Formula & Case & Theory & Remark & Result \\
\hline
gaseous ICN⁺ & doublet, cation of: cyanogen iodide & ωB97X-D3(BJ) & - & harmonic frequency ω_1 (of 4 modes, lowest first) 254 cm⁻¹; harmonic frequency ω_2 (of 4 modes, lowest first) 302 cm⁻¹; harmonic frequency ω_3 (of 4 modes, lowest first) 561 cm⁻¹; harmonic frequency ω_4 (of 4 modes, lowest first) 2123 cm⁻¹ \\
aqueous cleavage of the In-O bond of In(OH)2(H2O)-OGa(OH)2(H2O) (a cluster model of an oxide of In, Ga, Zn or Sn, such as IGZO or ITO) by HF2⁻ & plus 3 explicit H2O, etchant conc. 1 M, route beginning with attachment of the incoming group to the metal & ωB97M-V/C-PCM//B3LYP-D4 & this method missed its lab check; includes the metal's uptake of water; the metal may hold too few waters; forms with a further bridge, which can be much lower, were left out & ΔG_RC relative to isolated reactants (T = 25 °C) -77.1 kJ mol⁻¹; G_rel of the first TS (In-F forming, In-O breaking) at 25 °C, referenced to the free reactants -52.8 kJ mol⁻¹; Gibbs free energy of the first intermediate (bond intact, new non-water ligand on the metal) relative to the separated reactants at 25 °C -99.2 kJ mol⁻¹; ΔG‡(TS2) with respect to the separated reactants for In–F bond formation at 25 °C -59.6 kJ mol⁻¹; G(INT2) − G(separated reactants) at 25 °C (bond intact, new non-aqua ligand on the metal) -107.6 kJ mol⁻¹; free energy of the third transition state (In-O bond breaking) with respect to the isolated reactants at 25 °C -56.5 kJ mol⁻¹ \\
Ni(CH2CHCH2)Cp adsorbed on Si-terminated NiSi2(111) & - & r2SCAN+rVV10//rev-vdW-DF2 & the same calculation in rev-vdW-DF2 missed its lab check & formation energy (against Ni(CH2CHCH2)Cp(g)) -1.94 eV; reaction energy of formation from solid nickel, gaseous CH4 and gaseous H2 8.97 eV \\
bare TiN(100) slab & reaction Ru(tmm)(CO)3 → Ru(tmm)(CO)2* + CO* (Ru(tmm)(CO)3 = tricarbonyl(trimethylenemethane)ruthenium) at a full inhibitor layer of butyltrihydroxysilane (bound by Si(nBu)(OH)3 → SiC4H11O3* + ½ H2; 5.6 per nm²), less one molecule per cell,, 1.78 nm² supercell & optB88-vdW//r2SCAN+rVV10 & not checked against measurements; from a constrained structure, not a true saddle & E_TS − E(separated reactants) 6.39 eV; E_a from the adsorbed state 7.24 eV; ΔE‡ shift of the TS level by the inhibitor (inhibited − uninhibited, best site on each) 6.96 eV \\
the reaction 3 MoO2Cl2(g) + 4 CO(g) → Mo(s) + 2 MoOCl3(g) + 4 CO2(g) & - & ωB97M-V with measured sublimation enthalpies & this method missed its lab check & ΔH_298K for the reaction -3.44 eV \\
gas-phase DEA channel Sb(SH)3 + e⁻ → Sb(SH)2 + SH⁻ & - & CCSD(T)//ωB97X-D3(BJ) & not checked against measurements & thermochemical threshold at 0 K 0.27 eV \\
pseudomorphic Au film on Al(111) & θ = 1 ML & r2SCAN+rVV10 & - & work function Φ 4.95 eV; nearest-neighbour distance between first-layer atoms and substrate Al atoms 2.72 angstrom; top-layer spin magnetic moment per atom (Hirshfeld, absolute value) 0.00 μB; top-layer ε_d relative to E_F -4.55 eV \\
aqueous cleavage of the Ga-O bond of Ga(OH)2(H2O)-OGa(OH)2(H2O) (a cluster model of Ga2O3) by oxalic acid & 3 additional explicit water molecules, 1 M etchant, alternative to the lowest pathway found, incoming group binds to the metal first & LC-ωPBE-D3(BJ)/SMD//B3LYP-D4 & this method missed its lab check; rough, as a constrained structure stands in for a saddle; the metal has fewer neighbors than in many solids, so may react far more easily than its film; the metal may hold too few waters; ωB97M-V's barriers on metals are below measured ones; forms with a further bridge, which can be much lower, were left out & largest free energy barrier at 25 °C measured from the reactants or any preceding minimum 57.3 kJ mol⁻¹ \\
the gas-phase reaction Li(iPr-amd) → Li + iPr-amd & iPr-amd: N,N'-diisopropylacetamidinato & a collision-limit estimate on PBE0-D3(BJ) & not checked against measurements & log10 of an upper bound on the high-pressure rate constant in s⁻¹ at 200 °C -21.9; log10 of an upper bound on the high-pressure rate constant in s⁻¹ at 300 °C -15.2; log10 of an upper bound on the high-pressure rate constant in s⁻¹ at 400 °C -10.4 \\
the reaction H2* → 2 H* on Ru(0001) precovered with 1.3 dmbd per nm² & 1.59 nm² cell, dmbd: 2,3-dimethylbutadiene & rev-vdW-DF2 & - & r‡(H–H), breaking bond 1.14 angstrom; imaginary frequency of the transition state (magnitude, rigid slab) 710 cm⁻¹; net Bader charge on the adsorbate in the activated complex -0.14 e; change in forward activation energy on including zero-point energy -0.07 eV \\
β-Si3N4(0001) with 6.0 NH2 and 6.0 NH per nm², after replacing 0.7 NH2 per nm² by Br & reaction NH2(surface) + 1/2 Br2(g) → Br(surface) + 1/2 N2(g) + H2(g), 1.50 nm² cell & HSE06//r2SCAN+rVV10 & not checked against measurements & mean ΔE_rxn from zero up to this coverage 0.20 eV \\
half-Heusler ZrNiBi & crystal structure from r2SCAN & GGA-PBEsol & - & ballistic conductance per unit area across the (001) plane 0.515 ×10¹⁵ S/m²; ballistic conductance per unit area across the (110) plane 0.579 ×10¹⁵ S/m²; ballistic conductance per unit area across the (111) plane 0.609 ×10¹⁵ S/m² \\